## ruthenium aluminide (Pm-3m, no. 221), Zr_Ru center
DFT-PBEsol results
remark: not checked against measurements; may not be converged with the cell's size
formation energy above that of the most favorable Zr site, at the Ru-rich extreme where the formation energy of a native defect falls to zero: 2.61 eV
formation energy above that of the most favorable Zr site, at the Al-rich extreme where the formation energy of a native defect falls to zero: 0.34 eV
formation energy relative to the most stable Zr site, at the midpoint of the chemical potential range: 1.48 eV

## cobalt disilicide (Fm-3m, no. 225), Zr_Si center
DFT-PBEsol results
remark: not checked against measurements
formation energy above that of the most favorable Zr site, at the Co-rich extreme where the formation energy of a native defect falls to zero: 0.00 eV
formation energy above that of the most favorable Zr site, at the Si-rich extreme where the formation energy of a native defect falls to zero: 0.31 eV
formation energy relative to the most stable Zr site, at the midpoint of the chemical potential range: 0.10 eV